An O atom (bonded to 1 In, 1 Ga and 1 Zn; 3.30 Å from the defect) at an O vacancy holding two H (charge +2; as one H on metal and a hydroxyl; the missing O was bonded to 1 In, 1 Ga and 2 Zn; nearest metals Ga at 1.8 Å, In at 2.1 Å, Zn at 2.4 Å, Zn at 2.5 Å and In at 3.5 Å) in amorphous InGaZnO4 (cooled at 270 K/ps) was studied in r2SCAN (remark: not checked against measurements; a learned potential made the glass; without the cell's charged background, about 0.2 eV higher per unit of positive charge; with the core hole its sign may differ), where its initial-state oxygen 1s core-electron binding energy minus its mean value in the film without defects equals 0.58 eV and its O 1s BE shift (initial state only, same atom, defective minus pristine) equals 0.22 eV.